{"formula": "a-HfO₂/Ba₃Ir interface", "xc": "r²SCAN", "remark": "a learned potential made the glass", "work function of the separated electrode [eV]": 2.31}
{"formula": "Fe (110) on top of scheelite-structured SrMoO₄ (112)", "xc": "r2SCAN+rVV10", "remark": "this method failed a lab check: a work of adhesion's change between two substrates", "ideal work of separation [J m-2]": 1.11, "work of adhesion (lesser of the work of separation and twice the metal surface energy) [J m-2]": 1.11, "Young contact angle θY [°]": 128}
{"formula": "TaC (100)/Bi (0001)", "xc": "r2SCAN+rVV10", "ideal work of separation [J m-2]": 0.711, "minimum interfacial distance [Å]": 2.91, "Φ(film) − Φ(substrate) [eV]": -0.501}
{"formula": "Pd (111) on top of Sr-terminated orthorhombic perovskite-structured SrHfO₃ (010)", "xc": "r2SCAN+rVV10", "interfacial distance [Å]": 2.35}
{"formula": "CuInSe₂ (101)/hexagonal CdS (101̄0) interface", "xc": "r2SCAN+rVV10 with HSE06 band edges", "valence band offset Ev(film) − Ev(substrate) [eV]": 1.13, "conduction band offset Ec(film) − Ec(substrate) [eV]": -0.320, "experiment": "the interface of CdS with CuInSe2: valence band offset 0.8 eV (in size, core-level XPS); the interface of CdS with CuInSe2 (chalcopyrite): conduction band offset 0.7 eV (in size, single crystal, (011) face, 298 K, CdS deposited at room temperature, non-reactive interface, photoelectron spectroscopy)"}
{"formula": "Tl₂ZnSnO₆", "sg": "#73", "xc": "r²SCAN", "theoretical band gap [eV]": 0.5}
{"formula": "MgO (100)/cubic PbTiO₃ (100)", "xc": "r2SCAN+rVV10", "ideal work of separation [J m-2]": 1.20, "minimum interfacial distance [Å]": 1.98, "interface dipole (ID) [eV]": -0.956}
{"formula": "perovskite CaSnO₃ (010)/Ca₃WO₆ (001)", "xc": "r2SCAN+rVV10", "ideal work of separation [J m-2]": 3.25, "minimum interfacial distance [Å]": 1.98, "interface dipole (ID) [eV]": 1.38}